DFT results

r²SCAN run on silver metavanadate [R3c] finished: net magnetization = 0.00 μB per atom
r²SCAN run on La2O2P2Si [Ibam] finished: volumetric mass density = 4.88 g/cm3, decomposition energy ΔEd (compound minus competing phases) = 96 meV per atom, cohesive energy per atom = 5.81 eV atom⁻¹
r2SCAN+rVV10 run on Lu2S5Zr [C2/c] finished: bulk modulus B0 = 70 GPa
r2SCAN, Reuss's bound at 300 K run on MnCoAs [F-43m] finished: r2SCAN Reuss-averaged bulk modulus at 300 K = 113.9 GPa
r2SCAN, with a core hole run on Be2LiNbO4 [P6_3/mmc], element: O finished: mean O 1s core-level binding energy from core-hole calculations = 530.80 eV, largest O 1s core-level shift between any two sites = 0.03 eV
rev-vdW-DF2 run on O3PbTl4 [Cm] finished: heat of formation = -0.74 eV atom⁻¹
r2SCAN+U run on Al4Ti3B4O18 [P21/c], no spin finished: heat of formation = -3.08 eV atom⁻¹
r²SCAN run on ordered Ga0.5Al0.5SiAs [P3m1], temperature: 300 finished: maximum directional lattice thermal conductivity at 300 K from the Boltzmann transport equation with r2SCAN = 53.10 W m⁻¹ K⁻¹, lattice contribution to the thermal conductivity at 300 K (directional average, single isotope per element, r2SCAN + BTE) = 47.93 W m⁻¹ K⁻¹, 4-phonon to total scattering rate ratio for heat-carrying modes (phonon BTE, r2SCAN, 300 K) = 9.2 %, phonon mean free path at 50% cumulative lattice thermal conductivity at 300 K (BTE, r2SCAN) = 185.3 nm, κL along a at 300 K (BTE, r2SCAN) = 53.10 W m⁻¹ K⁻¹, κL along b at 300 K (r2SCAN, phonon BTE) = 53.10 W m⁻¹ K⁻¹
HSE06 run on CuSbSeTe [Pnma] finished: heat of formation = -0.22 eV atom⁻¹
r²SCAN run on FeNi2(116) surface [I4_1/amd] finished: surface energy σ = 2.22 J/m^2
HSE06 run on Al2BeN4Si [I-42m] finished: calculated smallest direct band-gap energy Eg,dir = 4.69 eV, volumetric mass density = 3.26 g/cm3, decomposition energy ΔEd (compound minus competing phases) = 53 meV per atom
r²SCAN run on Mg7N2Sc3 [P6_3/mmc] finished: net magnetization = 0.00 μB per atom